According to a search for hops corrected in HSE06 (with a learned potential, which alone relaxed some or all structures), Ir1 O6 Sr3 (R-3c) (ion: Cu, by: interstitial, charge: 2, directions: 1) (remark: here with no correction for the supercell's size) has a migration barrier for interstitial Cu²⁺ along the easiest path, by HSE06 of 3.60 eV.